Formula & Symmetry & System & Functional & Result & experimental value \\
\hline
monoclinic CaBaHfZrO6 & Pm, No. 6 & under uniaxial strain of +1% in the [100] direction & SevenNet-0+D3(BJ) (machine-learned potential) & energy relative to the unstrained cell 0.715 meV/atom; uniaxial stress, positive in tension 1.594 GPa & - \\
orthorhombic LaMnSi2 & Cmcm, No. 63 & (100) in-plane biaxial strain of +3.6%, no out-of-plane cell relaxation & PBE & density of states within about 0.2 eV of the Fermi level 0.448 states/eV per atom; spin polarisation near the Fermi level -12.12 %; largest spin moment on one atom 2.057 μB; mean in-plane stress, positive in tension 7.127 GPa & unstrained LaMnSi2 (TbFeSi2 type, Cmcm): ordered moment = 2.07 μB (for Mn, neutron diffraction) \\
cubic Pd & Fm-3m, No. 225 & under 1.5 GPa pressure & PBE & density of states within about 0.2 eV of the Fermi level 2.238 states/eV per atom; mean Fermi velocity 2.840 10⁵ m/s & - \\
monoclinic YSc4InN6 & Cm, No. 8 & - & PBEsol & hole mass (harmonic mean over directions) 0.412 m_e & - \\